DFT results

the reaction AlH(CH3)2I* + Cu* → Al(CH3)2I* + CuH* on Al-terminated θ-CuAl2(001) / harmonic transition-state theory on optB88-vdW//rev-vdW-DF2 (remark: the same calculation in rev-vdW-DF2 missed its lab check on barriers; only an estimate, as no saddle converged) / log10 of the reverse rate coefficient in s⁻¹ per surface site at 300 °C, for unit coverages of the reacting species: 3.1
PdAl2 (Fm-3m), r2SCAN structure / HSE06 hybrid DFT / v$_{F}$ (Fermi-surface average): 13.1 ×10⁵ m/s
diamond (C), interstitial Al atom (Al$_{\mathrm{i}}$), 1×10²⁰ cm⁻³ of defects in the -1 charge state, neglecting phonon-carrier scattering / HSE06 (partly with r²SCAN force constants) + T-matrix and Boltzmann transport (remark: the same calculation in r2SCAN missed its lab check on dopants that give free carriers; from a small supercell, whose images affect the defect strongly) / ⟨τ$_{ph}$-def⁻¹⟩ at 4 THz: 1.0 ns⁻¹ / ⟨τ$_{ph}$-def⁻¹⟩ at 6 THz: 6.9 ns⁻¹ / ⟨τ$_{ph}$-def⁻¹⟩ at 8 THz: 40 ns⁻¹ / ⟨τ$_{ph}$-def⁻¹⟩ at 12 THz: 320 ns⁻¹ / ⟨τ$_{ph}$-def⁻¹⟩ at 16 THz: 250 ns⁻¹ / ⟨τ$_{ph}$-def⁻¹⟩ at 24 THz: 220 ns⁻¹
bare Mo(110), surface Mo atom (bonded to 10 Mo, and to Cl and Ta of the adsorbate; 0.1 Å above the adsorbate-free surface's top heavy atom; one of 4 alike) beside reacted TaCl5 (split into Cl3Ta (on Mo) and 2 × Cl (on Mo)), coverage 0.89 per nm² / RPBE ΔSCF on r²SCAN+rVV10 geometries (remark: its lab check passed, but had no case like this; other products may be lower) / E$_{B}$(Mo 3d5/2) (E$_{F}$ = 0, calibrated to one experimental line): 227.76 eV / Mo 3d5/2 CLS relative to the substrate component: -0.14 eV
dissociation of adsorbed NH$_{3}$ into adsorbed NH$_{2}$ and H on Ru(0001) at an EtCp precoverage of 1.3 nm⁻², supercell area of 1.59 nm² / RPBE//rev-vdW-DF2 (remark: any barrier to entering the layer is left out) / transition-state energy relative to the gas-phase reactant: 0.99 eV
the reaction cyclo[CH2CH2CH2CH2CH2CH2CH2CH2]* → cyclo[CH2CH2CH2CH2CH2CH2CH2CH]* + H* on Ir(111) / optB88-vdW//rev-vdW-DF2 (remark: not checked against measurements) / ΔE of reaction with adsorbates at infinite separation: 0.03 eV
ZnO, interstitial Mo atom (Mo$_{\mathrm{i}}$) / r2SCAN meta-GGA (remark: the spin is unsure; a lower state may be missing; this charge state isn't settled) / local magnetic moment on the Mo atom in charge state +3, within its PAW sphere: 2.44 μ_B
baddeleyite-type HfO$_{2}$, Nb–vacancy defect pair (Nb$_{\mathrm{Hf}}$–V$_{\mathrm{O}}$), 4-coordinate O site, mean O–Hf bond length 2.20 Å, spin-only moments 0 μB (charge +1) and 1 μB (charge 0) / HISS (remark: this method missed its lab check) / trap level E$_{t}$ − E$_{v}$ (1+/0): 4.36 eV / donor ionization energy (1+/0): 2.22 eV
RuBr(CO)$_{3}$ + Br channel of gas-phase RuBr$_{2}$(CO)$_{3}$ dissociation / r²SCAN-D4//ωB97X-D3(BJ) (remark: not checked against measurements) / bond strength (BDE, 0 K): 2.71 eV
gas-phase dissociative electron attachment e⁻ + ScEtCl2 → ScEtCl⁻ + Cl / CCSD(T)//ωB97X-D3(BJ) (remark: not checked against measurements; spin-contaminated) / 0 K thermochemical threshold energy: 4.39 eV
bare NiAl(110), C atom (in C2H5; bonded to 3 H and C) of reacted GaEt3 (split into C4H10Ga (on Al and Ni) and C2H5 (on Al and Ni)), coverage 1.08 per nm² / PBEsol ΔSCF on r²SCAN+rVV10 geometries (remark: not checked against measurements; other products may be lower) / binding-energy shift of the C 1s photoemission line, vacuum-referenced by adding the adsorbate-free surface's work function, relative to C attached to 3 H and one C in gas-phase GaEt3: -0.89 eV
RhCl(PF3)2(a) + AlH2(a) → Rh(PF3)2(a) + AlH2Cl(a) on a Rh(111) surface / RPBE//rev-vdW-DF2 (remark: this method puts whole depositions too far uphill; a bond is so stretched that an adsorbate may be little more than its pieces) / ΔE of reaction with adsorbates at infinite separation: -1.22 eV